GGA-PBEsol predicts that AuAg2Br3 [Cmcm, no. 63] has a calculated bandgap of 0.00 eV.

LAK gives K4AgAuSbP [Cm, no. 8] a calculated bandgap of 1.48 eV.